Q: What does r2SCAN+rVV10 give for orthorhombic BaLaCuTe2Se [Cmcm]?
A: The bulk modulus is 44 GPa.

Q: What does r2SCAN give for monoclinic Cs2Rb3TlF6 [C2/m]?
A: The r2SCAN gap without the coupling is 4.78 eV.